Q: What does ωB97X-D3(BJ) give for the reactant complex of the gas-phase oxidative addition W(CO)5 + HCl → WHCl(CO)5 (singlet)?
A: The entropy at 298 K and 1 bar relative to the separated reactants is -112.5 J/(mol K) and the total Hirshfeld charge on the first reactant's atoms is -0.23 e.

Task: estimate the ωB97M(2)//PBE0-D3(BJ) result for the gas-phase reaction SiH3(OH) → SiH2 + H2O (remark: not checked against measurements).
Answer: reaction enthalpy at 298 K 308.6 kJ/mol

Q: What does scalar-relativistic PBE0 give for an isolated pair of neutral Al and Sc atoms (lowest electronic state found, spin-unrestricted) (remark: unlike r2SCAN's)?
A: The net number of unpaired spins (1.1 Å apart) is 0.00 and the net number of unpaired spins (2 Å apart) is 4.

Q: What does ωB97M-V//ωB97X-D3(BJ) give for the gas-phase dissociation SeMeCl⁻ → SeCl⁻ + CH3 (remark: not checked against measurements)?
A: The dissociation energy at 0 K is 1.62 eV.

Task: estimate the r²SCAN result for the Σ13 (320)[001] symmetric tilt grain boundary in rock-salt TiC (remark: not checked against measurements).
Answer: work of separation 2.97 J/m²

Q: What does PBEsol ΔSCF on r2SCAN+rVV10 geometries give for a C atom (bonded to H and 2 C, and to 3 Mo of the surface; one of 2 alike) of intact adsorbed RuCp2 on uncovered (110) face of molybdenum (areal coverage of 0.89 per square nanometer) (remark: its lab check passed, but had no case like this; partly dissociated, with a bond stretched by over 18%)?
A: The core-level C 1s binding energy (from the Fermi level, calibrated to one measured line) is 284.75 eV.

Task: estimate the PBEsol ΔSCF on r2SCAN geometries result for a hydrogen–nitrogen defect pair (Hᵢ–N_Se) in 2H-WSe₂ (2H polytype, at the measured lattice, charge 0, atom: N with 1 H at 1.02 Å and 3 W at 2.10 Å, part of the defect) (remark: such values missed their lab check).
Answer: core-level N 1s binding-energy shift (relative to N on Se's site at charge -1) 1.78 eV

Task: estimate the LAK on r2SCAN geometries result for a Ga atom (bonded to 4 O; to 5 O without the defect; 2.40 Å from the defect) at an O vacancy holding one H (charge -1; as H on metal; the missing O was bonded to 2 Ga and 1 Zn; nearest metals Ga at 1.8 Å, Zn at 2.0 Å, Ga at 2.4 Å, Zn at 2.5 Å and Zn at 3.1 Å) in non-crystalline In–Ga–Zn oxide with [In]:[Ga]:[Zn] = 1:3:6 (remark: such values missed their lab check; a learned potential made the glass; it may ionize in a larger cell; metals trap two of the electrons, and in HSE06 such forms are almost never as stable as charge +1).
Answer: quadrupole coupling C_Q of ⁷¹Ga 24.7 MHz

Q: What does HSE06 on r2SCAN geometries give for an O atom (bonded to 1 In and 3 Zn at 1.93 to 2.25 Å) in non-crystalline In–Ga–Zn oxide with [In]:[Ga]:[Zn] = 4:2:3 (quenched, defect-free, sample ID 6) (remark: such values missed their lab check; a learned potential made the glass; the sign means little, as η is near 1)?
A: The quadrupole coupling C_Q of ¹⁷O is 2.21 MHz.

Q: What does HSE06 give for a vacancy–silicon defect pair (VO–SiGa) in InGaZnO₄ [P2/m, monoclinic] (cation-ordered cell, minimum-energy defect configuration for every charge state) (remark: the pair may not be bound; an unsure charge correction; its two charges lie on unlike sites or axes; not checked against measurements)?
A: The pressure coefficient of the transition level's height above the valence band (+3/+1) is -51 meV/GPa and the pressure coefficient of the transition level's depth below the conduction band (+3/+1) is 74 meV/GPa.

Q: What does r2SCAN-D4//ωB97X-D3(BJ) give for the dissociation of InBr₂I into InBrI and Br in the gas phase (remark: not checked against measurements)?
A: The bond dissociation energy at 0 K is 3.10 eV.

Task: estimate the HSE06 ΔSCF on r2SCAN+rVV10 geometries result for a C atom (in C8H18N2W; bonded to 3 H and C; one of 6 alike) of the adsorbed product of the step O-H* + O-W(NtBu)2(NMe2)* → (O)2W(NtBu)2* + HNMe2 (earlier: W(NtBu)2(NMe2)2 binds at O-H and loses NMe2 as HNMe2) on a-SiO₂ with OH coverage of 4.1 nm⁻² (areal coverage of 0.69 per square nanometer) (remark: its lab check passed, but had no case like this; one small patch, and a learned potential made the glass; the surface is metastable, as it has a lower form; the product may have lower forms).
Answer: core-level C 1s binding energy (from the vacuum level of the adsorbate-free surface, calibrated to one measured line) 289.84 eV